DFT results

crystal; symmetry; theory; remark; E_f [eV/atom]
InGaAlN3; Imm2, orthorhombic; PBEsol+D3(BJ); doubtful: it includes the strain energy of another functional's geometry; -0.7
Sr2ZrTiO6; Pmm2, orthorhombic; SevenNet-0+D3(BJ) (machine-learned potential); -; -3.3
PbSrZr2O6; P4/mmm, tetragonal; PBE; -; -2.9
Co3NiIn2; Amm2, orthorhombic; PBE; doubtful: it includes the strain energy of another functional's geometry; 0.2
PtCo3Si4; P4mm, tetragonal; PBE; -; -0.4
PbZnTe2; P3m1, trigonal; r2SCAN+rVV10; -; -0.3
Ga4AlIn3P8; R3m, rhombohedral; LDA; -; -0.3
GaBPSb; Pmm2, orthorhombic; rVV10; doubtful: it includes the strain energy of another functional's geometry; 0.1